Calculations on Ir₂Ni in #71 with r2SCAN yield a mean Bader charge (Ni) of 0.27 e and a mean Bader charge (Ir) of -0.14 e.
Calculations on As₂O₂Sr₂Zn₃ in #139 with r2SCAN yield a mean Bader charge (Sr) of 1.53 e, a mean Bader charge (Zn) of 0.74 e, a mean Bader charge (As) of -1.23 e and a mean Bader charge (O) of -1.41 e.
With r2SCAN, we obtain for Ge₄La₂Pt₃Zn in #115 a mean Bader charge (La) of 1.62 e, a mean Bader charge (Pt) of -1.23 e, a mean Bader charge (Zn) of 0.17 e and a mean Bader charge (Ge) of 0.07 e.
Calculations on N₄TaY₃ in #65 with r2SCAN yield a mean Bader charge (Y) of 1.84 e, a mean Bader charge (Ta) of 2.20 e and a mean Bader charge (N) of -1.93 e.
Calculations on AlLaSe₃ in #12 with r²SCAN+rVV10 yield a mean Bader charge (La) of 1.89 e, a mean Bader charge (Al) of 2.23 e and a mean Bader charge (Se) of -1.37 e.
With r2SCAN, we obtain for BiF₂Sr₂ in #139 a mean Bader charge (Sr) of 1.57 e, a mean Bader charge (Bi) of -1.39 e and a mean Bader charge (F) of -0.88 e.
Calculations on Ag₂La₃Pt in #65 with r2SCAN yield a mean Bader charge (La) of 1.37 e, a mean Bader charge (Pt) of -1.86 e and a mean Bader charge (Ag) of -1.12 e.
With r2SCAN, we obtain for Fe₂Pd₂Rh₃ in #65 a mean Bader charge (Fe) of 0.63 e, a mean Bader charge (Rh) of -0.20 e and a mean Bader charge (Pd) of -0.33 e.
Calculations on Y2Fe5Al5 in Pmmm with r2SCAN yield a mean Bader charge (Y) of 1.58 e, a mean Bader charge (Fe) of -1.05 e and a mean Bader charge (Al) of 0.41 e.
Calculations on Cl₈Co₂Tl₃ in #12 with r²SCAN+U+rVV10 yield a mean Bader charge (Tl) of 0.82 e, a mean Bader charge (Co) of 1.28 e and a mean Bader charge (Cl) of -0.63 e.
With r²SCAN+U, we obtain for Fe3(P2O7)2 in P1 a mean Bader charge (Fe) of 1.87 e, a mean Bader charge (P) of 3.89 e and a mean Bader charge (O) of -1.51 e.
With r2SCAN, we obtain for La8NiIr5 in I-4 a mean Bader charge (La) of 1.31 e, a mean Bader charge (Ni) of -1.31 e and a mean Bader charge (Ir) of -1.84 e.